| Crystal | Case | Theory | Remark | Result |
|---|---|---|---|---|
| CH3 adsorbed on Mo(110) precovered with 6.2 Br per nm² | 1.12 nm² cell | RPBE//rev-vdW-DF2 | the same calculation in rev-vdW-DF2 missed its lab check on clean surfaces | adsorption energy (negative if bound) -1.57 eV; change in adsorption energy from the clean surface (positive if weaker) 0.48 eV |
| Si2Cl6 adsorbed on Si-terminated CoSi2(111) precovered with 2.0 Co(Cp) per nm² | slab area 1.49 × 10⁻¹⁴ cm² per cell | r2SCAN+rVV10//rev-vdW-DF2 | the same calculation in rev-vdW-DF2 missed its lab check on clean surfaces | adsorption energy (negative if bound) -0.57 eV |
| CO2 adsorbed on Al-terminated γ-TiAl(110) | - | optB88-vdW//rev-vdW-DF2 | the same calculation in rev-vdW-DF2 missed its lab check | adsorption energy (negative if bound) -1.28 eV; formation energy (against H2O(g), CH4(g) and H2(g)) 0.60 eV |
| CH3F adsorbed on the fluorinated m-HfO2(-111) surface with a surface F density of 18.3 nm⁻² | intact molecule, surface coverage 0.76 nm^-2 | rev-vdW-DF2//r2SCAN+rVV10 | not checked against measurements; the surface is metastable, as it has a lower form; a bond of the surface opens | adsorption energy (negative if bound) -0.53 eV |
| H2S on clean anatase TiO2(101) | intact molecule, surface coverage 0.86 nm^-2 | rev-vdW-DF2//r2SCAN+rVV10 | not checked against measurements | adsorption energy (negative if bound) -0.66 eV |
| hexafluoroacetylacetone (enol) adsorbed on amorphous SiO2 with 2.1 OSiMe3 and 2.1 OH per nm² | intact molecule, surface coverage 0.69 nm^-2 | ωB97M-V//r2SCAN+rVV10 | not checked against measurements; one small patch, and a learned potential made the glass; the surface is metastable, as it has a lower form | adsorption energy (negative if bound) -0.71 eV |
| TiCp2Cl2 adsorbed on hydroxylated α-Al2O3(0001), with 15.3 bridging OH per nm² | coverage 0.73 per nm², intact | rev-vdW-DF2//r2SCAN+rVV10 | not checked against measurements | adsorption energy (negative if bound) -0.88 eV |
| TiF3 adsorbed on Si-terminated C54-TiSi2(111) | - | RPBE//rev-vdW-DF2 | the same calculation in rev-vdW-DF2 missed its lab check | adsorption energy (negative if bound) -1.14 eV; formation energy (against Ti(s), HF(g) and H2(g)) -4.51 eV |
| AlMe2Cl adsorbed on 4H-SiC(000-1), with one H on each top C atom | coverage 1.02 per nm², intact | CCSD(T)-corrected RPA+rSE//r2SCAN+rVV10 | not checked against measurements; the cluster correction is less sure than usual; counts from the monomer, though the vapour can be largely dimers | adsorption energy (negative if bound) -0.38 eV |
| acetic acid adsorbed on AlN(0001), with NH2 on three in four of the top Al atoms and NH3 on the rest | intact molecule, surface coverage 1.00 nm^-2 | HSE06-D3//r2SCAN+rVV10 | not checked against measurements; the slab has an unscreened polarization field; at best metastable, as a reacted form is lower in r2SCAN+rVV10 | adsorption energy (negative if bound) -0.60 eV |
| SiH2 on unpassivated NiSi(010) in Pnma notation (short axis = b) | intact molecule, surface coverage 0.89 nm^-2 | r2SCAN+rVV10 | not checked against measurements; the thin slab distorts; the surface is metastable, as it has a lower form; at best metastable, as a reacted form is lower in r2SCAN+rVV10; a bond of the surface opens | adsorption energy (negative if bound) -4.10 eV |
| AlCl3 on Si-H- and NH-terminated β-Si3N4(0001) (6.0 and 6.0 per nm², respectively) | intact molecule, surface coverage 0.67 nm^-2 | RPA@PBEsol//r2SCAN+rVV10 | not checked against measurements; counts from the monomer, though the vapour can be largely dimers | adsorption energy (negative if bound) -1.39 eV |
| CH3CH(CH3)NH2* on Al-terminated θ-CuAl2(001) | - | optB88-vdW//rev-vdW-DF2 | the same calculation in rev-vdW-DF2 missed its lab check | adsorption energy (negative if bound) -1.22 eV; formation energy (against CH4(g), NH3(g) and H2(g)) 0.86 eV |
| N2* on Cl-precovered Rh(111), 7.0 Cl nm⁻² | slab area 1.01 × 10⁻¹⁴ cm² per cell | rev-vdW-DF2 | this method missed its lab check on clean surfaces | adsorption energy (negative if bound) -0.10 eV |
| Si(nPr)Cl3 adsorbed on hydroxylated monoclinic ZrO2(-111), with 4.5 bridging OH per nm² | intact molecule, surface coverage 0.75 nm^-2 | HSE06-D3//r2SCAN+rVV10 | not checked against measurements; partly dissociated, with a bond stretched by over 18%; at best metastable, as a reacted form is lower in r2SCAN+rVV10; a bond of the surface opens | adsorption energy (negative if bound) -2.39 eV |
| CO2 on NH-terminated TiN(111), with 1 ML NH in the next-layer N sites | intact molecule, surface coverage 1.08 nm^-2 | r2SCAN+rVV10 | not checked against measurements; an idealized termination; at best metastable, as a reacted form is lower in r2SCAN+rVV10 | adsorption energy (negative if bound) -0.19 eV |